MoSi₂ in I4/mmm (C11b structure, equibiaxial tension in the (110) plane, out-of-plane stress relaxed) was studied in r²SCAN, where its small-strain biaxial modulus equals 572 GPa.

Within RPBE, the fcc Rh(001) / 6.9 O atoms per nm² / fcc Rh(001) junction (listed from the bottom up, close-packed rows parallel) (remark: the same calculation in r2SCAN missed its lab check; an idealized interface; the parted faces rebuild; a lower structure may exist) is found to have a work of separation at the weakest cut of 2.13 J/m².